Simulation summary

Q: What does RPBE on r2SCAN geometries give for an excess Rh atom in non-crystalline Ru70Ta30 (relaxed from the largest voids, mean over sites) (remark: not checked against measurements; a learned potential made the glass)?
A: The solution energy referenced to bulk Rh is -0.26 eV.

Q: What does PBE0-D3(BJ) on r2SCAN+rVV10 geometries give for one H2 molecule in amorphous Si36O75H6 cell representing SiO2 with one OH per six silicon atoms (at one cell's lowest site, centred 3.18 Å from the nearest atom of the undisturbed glass, closest contact H to O 2.96 Å) (remark: not checked against measurements; the glass is a bond-switching model)?
A: The solution energy E_sol (gas-phase reference, negative = bound) is -0.16 eV.

Task: estimate the PBEsol on rescaled r2SCAN geometries result for a Cl interstitial defect (Cl_i) in Pt (platinum) (No. 225) (most stable site, Cl next to 4 Pt, Cl taken from HCl with release of H2) (remark: not checked against measurements; run without spin, though r2SCAN would give the crystal moments; the small cell strains the interstitial, raising its energy).
Answer: dissolution energy neglecting zero-point vibrations 6.36 eV and ZPE-corrected solution energy (ZPE from r2SCAN) 6.39 eV

Task: estimate the r2SCAN+rVV10 on rescaled r2SCAN geometries result for a F interstitial defect (F_i) in TiSi2 (titanium disilicide) (No. 63) (most stable site, F taken from HF with release of H2) (remark: not checked against measurements).
Answer: dissolution energy neglecting zero-point vibrations 3.13 eV and ZPE-corrected solution energy (ZPE from r2SCAN) 3.09 eV

Task: estimate the r²SCAN result for a Ru atom occupying a C lattice site (RuC) in NbC (niobium carbide) (No. 225) (rich limits set by the pure elements or spontaneous vacancies, ignoring other compounds) (remark: not checked against measurements).
Answer: Ru impurity formation energy in the Nb-rich limit, referenced to bulk Ru 4.79 eV and Ru impurity formation energy in the C-rich limit, referenced to bulk Ru 4.85 eV

Q: What does r2SCAN+rVV10 give for one NO molecule in organosilicate glass (SiCOH) with 25% of its bridges as Si-CH2-Si (Si32C16O48H32 model) (at one cell's lowest site, centred 3.08 Å from the nearest atom of the undisturbed glass, closest contact N to O 2.88 Å) (remark: not checked against measurements; the glass is a bond-switching model; the search can miss sites where the gas takes an electron or reacts)?
A: The solution energy E_sol (gas-phase reference, negative = bound) is -0.28 eV and the ZPE correction to the solution energy is 0.02 eV.

Task: estimate the DD-PBE0 on r2SCAN geometries result for an extra Al atom in amorphous sp²-bonded BN (charge +1, Fermi level at mid-gap, mean over cells' lowest sites) (remark: not checked against measurements; the glass is a bond-switching model).
Answer: E_sol (ref. free Al atom) -7.00 eV

Q: What does r2SCAN+rVV10 give for one Xe atom in sp²-hybridized amorphous BN (at one cell's lowest site, centred 3.12 Å from the nearest atom of the undisturbed glass, closest contact Xe to B 3.16 Å) (remark: not checked against measurements; the glass is a bond-switching model)?
A: The solution energy E_sol (gas-phase reference, negative = bound) is -0.14 eV and the ZPE correction to the solution energy is 0.01 eV.